{"formula": "adsorbed Cu monomer at a type-B step (triangular microfacet) on Pd(111)", "xc": "r²SCAN+rVV10", "remark": "this method missed its lab check on barriers; the slab's magnetism may be an artefact", "hopping barrier on the upper terrace [eV]": 0.116, "hopping barrier along the step's foot [eV]": 0.376, "barrier for descending the step by a hop, from its upper edge [eV]": 0.620, "Ehrlich-Schwoebel barrier by a hop (descent saddle less terrace saddle) [eV]": 0.554, "barrier for descending the step by exchange, from its upper edge [eV]": 0.292, "Ehrlich-Schwoebel barrier by exchange (descent saddle less terrace saddle) [eV]": 0.226}
{"formula": "one Bi adatom at the A step of Al(111), the step with a square microfacet", "xc": "RPBE", "remark": "the same calculation in r2SCAN+rVV10 missed its lab check on barriers", "hopping barrier on the upper terrace [eV]": 0.173, "hopping barrier along the step's foot [eV]": 0.325, "barrier for descending the step by a hop, from its upper edge [eV]": 0.385, "Ehrlich-Schwoebel barrier by a hop (descent saddle less terrace saddle) [eV]": 0.175, "barrier for descending the step by exchange, from its upper edge [eV]": 0.445, "Ehrlich-Schwoebel barrier by exchange (descent saddle less terrace saddle) [eV]": 0.236}
{"formula": "a single Ti adatom at a close-packed step of Ir(100)", "xc": "DFT (PBEsol)", "remark": "the same calculation in r2SCAN+rVV10 missed its lab check on barriers", "hopping barrier on the upper terrace [eV]": 0.963, "hopping barrier along the step's foot [eV]": 0.790, "barrier for descending the step by a hop, from its upper edge [eV]": 1.556, "Ehrlich-Schwoebel barrier by a hop (descent saddle less terrace saddle) [eV]": 0.764, "barrier for descending the step by exchange, from its upper edge [eV]": 1.490, "Ehrlich-Schwoebel barrier by exchange (descent saddle less terrace saddle) [eV]": 0.697}